Calculated properties

isolated NH3 molecule on an unsupported 1H-MoS2 monolayer containing a vacancy of one Mo together with all six of its S neighbours | r2SCAN+rVV10 (remark: r2SCAN+rVV10 missed its lab check on the few such cases measured; the empty opening is metastable; the gas bonds to the opening on its way, and may stay there; the molecule can also react with the sheet; only a gas that has settled in a well meets a barrier) | energy relative to the free gas (at the transition state for passing through): -0.92 eV
one Ne atom on a free-standing trigonal prismatic (1H) WSe2 monolayer with one top-plane Se atom removed | r2SCAN+rVV10 (remark: r2SCAN+rVV10 missed its lab check on the few such cases measured; bonds of the sheet break open; new bonds form within the sheet) | energy relative to the free gas (at the transition state for passing through): 6.96 eV | barrier to pass through the sheet from its physisorption well on the upper side: 7.05 eV | barrier from its well within the opening to the highest point of its way through: 4.26 eV
one CH4 molecule on an unsupported monolayer of h-BN perforated by an 16-atom pore with the four-ring pyrene geometry and 10 singly H-capped rim atoms, the two faces of the relaxed defect are inequivalent, one labelled upper | RPBE-D3(0) on r2SCAN+rVV10 geometries (remark: r2SCAN+rVV10 missed its lab check on the few such cases measured; the top lies outside the opening, and another way may avoid it; partly strain, at r2SCAN+rVV10's lattice constant; only a gas that has settled in a well meets a barrier) | energy relative to the free gas (at the transition state for passing through): -0.169 eV
O2/porous graphene (one molecule, free-standing sheet, one C6 ring removed, 6 rim atoms with one H each) | rev-vdW-DF2 on r2SCAN+rVV10 geometries (remark: r2SCAN+rVV10 missed its lab check on the few such cases measured; the gas may also react with the sheet; partly strain, at r2SCAN+rVV10's lattice constant) | energy relative to the free gas (at the transition state for passing through): 0.91 eV | barrier to pass through the sheet from its physisorption well: 1.04 eV